At the DFT (PBE) level, Sn_Al (site 2 of 2) in trigonal GaAl2N3 (P3m1) (1 in every 8 substituted) (remark: doubtful: it includes the strain energy of another functional's geometry) shows a substitution energy of 4.84 eV.

According to optB88-vdW, Nb substituting for W in ZrW2 (Fd-3m) (1 in 16) (remark: doubtful: it includes the strain energy of another functional's geometry) has a substitution energy of 0.29 eV.

At the revTPSS level, Al_Ge in tetragonal WGe2 (I4/mmm) (1 in every 18 substituted) (remark: doubtful: it includes the strain energy of another functional's geometry) shows a substitution energy of -0.38 eV.

At the PET-OMAD-S (machine-learned potential) level, Al_Cd in antiperovskite Ni3CdC (Pm-3m) (1 in every 8 substituted) shows a substitution energy of -1.28 eV.